Simulation summary

Formula & Space group & Functional & Remark & Energy of mixing from In3AsSb2 and In3AsP2 in the Cmc21 structure [meV/atom] \\
\hline
In6As2Sb3P & Cm, #8 & revPBE & doubtful: it includes the strain energy of another functional's geometry & 14.57 \\